Simulation summary

Task: estimate the HSE12s result for Ir3Co in I4/mmm (+1% uniaxial strain along [001]).
Answer: theoretical band gap 0.0 eV

Task: estimate the HSE06 result for ordered RbKZnSn₀.₅Si₀.₅ in Amm2.
Answer: theoretical band gap 0.8 eV

As measured, SnO2 (P42/mnm) has a band gap of 3.5 eV (n-type electrode).
Task: estimate the evGW@r2SCAN result for rutile SnO2 in P42/mnm (+0.75% shear strain between [110] and [001]).
Answer: theoretical band gap 3.6 eV

Task: estimate the r²SCAN result for cubic perovskite SrNbO₃ (-1% equibiaxial strain in (001)).
Answer: theoretical band gap 0.0 eV